Computed values

Compound, Space group, Method, Result
ScNiRuP2, I-4m2, r2SCAN, PDOS(E_F) of scandium 3d orbitals per eV per atom of Sc 0.62; PDOS(E_F) of nickel 3d orbitals per eV per atom of Ni 0.75; PDOS(E_F) of ruthenium 4d orbitals per eV per atom of Ru 0.88; PDOS(E_F) of phosphorus 3p orbitals per eV per atom of P 0.22
SrAt3, P21/m, r2SCAN+rVV10, PDOS(E_F) of strontium 4d orbitals per eV per atom of Sr 0.008; PDOS(E_F) of astatine 6p orbitals per eV per atom of At 0.14
VFeAu, "I4mm, #107", r2SCAN, PDOS(E_F) of vanadium 3d orbitals per eV per atom of V 0.70; PDOS(E_F) of iron 3d orbitals per eV per atom of Fe 0.37; PDOS(E_F) of gold 5d orbitals per eV per atom of Au 0.12
Ca4YZn5, P4/mmm, r2SCAN, PDOS(E_F) of calcium 3d orbitals per eV per atom of Ca 0.59; PDOS(E_F) of yttrium 4d orbitals per eV per atom of Y 1.12; PDOS(E_F) of zinc 3d orbitals per eV per atom of Zn 0.007